First-principles data

Task: estimate the HSE06+D3(BJ) result for a Sc_Zr center in 1T-ZrTe2 [P-3m1, #164] (site fraction 1/9) (remark: doubtful: it includes the strain energy of another functional's geometry).
Answer: ΔE_sub -0.40 eV

Q: What does DFT-PBEsol give for Lu substituting for Ba (6-fold site) in palmierite-type Ba3Nb2O8 [R-3m] (1 in 12)?
A: The theoretical maximum bandgap in the neighbourhood of the Fermi energy is 4.073 eV and the theoretical energy gap between occupied and unoccupied states is 0.000 eV.

Task: estimate the DFT-PBEsol result for Ge3Pb5 [Fmm2, #42].
Answer: ΔE_f 0.28 eV per atom

Task: estimate the vdW-DF result for a Zr_Sc center (next to 3 C) in Sc8C3O [R-3m, #166] (site fraction 1/16).
Answer: density of states N(E) averaged over approximately E_F ± 0.4 eV 0.697 states/eV per atom

Task: estimate the optB88-vdW+U result for a Ge_Al center in CaAlSiO4F [C2/c, #15] (site fraction 1/6).
Answer: total magnetization of the cell 0.999 Bohr magnetons and maximum local spin moment 0.370 Bohr magnetons

Q: What does DFT-PBEsol give for the (001) surface of Sn2GeSi2 [C2/m] (11.5 Å film, hydrogen-capped)?
A: The electron affinity is 3.99 eV.

Q: What does DFT-r2SCAN give for a Fe_Al center (site 1 of 2) in CaAl2O4 [P21/m, #11] (site fraction 1/8)?
A: The total magnetization of the cell is 5 Bohr magnetons and the maximum local spin moment is 3.996 Bohr magnetons.

Q: What does DFT-PBEsol give for Rh substituting for Co (site 2 of 4) in TaNb2MoCo8 [P3m1] (1 in 24) (remark: doubtful)?
A: The total magnetization of the cell is 4.954 Bohr magnetons.

Task: estimate the DFT-HSE06 result for a two-dimensional (2D) nanosheet of YGaI4 [C2/m, #12] (2-layer-thick film).
Answer: ionization potential 5.66 eV

Task: estimate the DFT-PBEsol result for TaNiB(0 0 1) surface [Cmcm, #63] (film thickness 4.6 Å).
Answer: theoretical band gap E_g 0.00 eV

Task: estimate the DFT-PBEsol result for VFe2Pt2 [C2/m, #12] (remark: doubtful).
Answer: volume 13.2 Å3/atom

Task: estimate the DFT-r2SCAN result for ordered Mg0.5Cd0.5S0.5Se0.5(11-20) surface [P3m1, #156] (film thickness 6.3 Å).
Answer: ionization potential 6.35 eV